First-principles data

[DFT (PBEsol)] GeCu2O4 (Fddd), +2% biaxial strain in the (110) plane, other dimensions held (remark: doubtful: it relaxed to a cell whose proportions differ from the given one's by over 8%): lowest optical phonon frequency at Γ (imaginary shown as negative) = 99.04 cm-1
[HSE06 hybrid DFT] Hf₂PtSi₂ (No. 71): average volume per atom = 16.5 Å3/atom
[r²SCAN+D4] ClO₂Rb (No. 63): ε(0) = 5.4
[r2SCAN meta-GGA] Pd₅Sn₇ (No. 107), -1.5% uniaxial strain along [100]: lowest optical phonon frequency at Γ (imaginary shown as negative) = 54.22 cm-1
[r²SCAN+D3(BJ)] S₂Sb₆SeZn₃ (No. 8): average distance between Se and its 3 nearest neighbours = 2.446 Å, average distance between S and its 3 nearest neighbours = 2.313 Å
[DFT (PBEsol)] CHf₃N₃Zr (No. 221), +1.6% biaxial strain in the (110) plane: density of electronic states g(E) within roughly 0.2 eV on either side of the Fermi level = 0.281 states/eV per atom, energy difference ΔE with respect to the unstrained lattice = 10.32 meV/atom, half-trace of the in-plane stress tensor (compression negative) = 8.601 GPa
[DFT (PBEsol)] w-InN, +1.8% shear strain between [1-100] and [11-20]: energy difference ΔE with respect to the unstrained lattice = 0.821 meV/atom, σ_shear = 0.958 GPa
[DFT (PBEsol)] BaSiP2O8 (C2/m): Debye temperature from elastic constants = 546.7 K
[DFT (PBEsol)] HgMg₅O₆ (No. 38): average volume per atom = 12.1 Å3/atom
[PET-OMat-S (machine-learned potential)] AlPd₄ZnZr₂ (No. 164) (remark: without LO-TO splitting): top zone-centre optical mode = 304 cm-1
[HSE03] BaSe₂Te (No. 99), -1% biaxial strain in the (001) plane (remark: doubtful: the k-mesh, or the interpolation on it, may be too coarse): density of electronic states g(E) within roughly 0.2 eV on either side of the Fermi level = 0.170 states/eV per atom
[WC] CoFeSi₂Sn₂ (No. 5) (remark: doubtful: it includes the strain energy of another functional's geometry): E_form = -0.10 eV/atom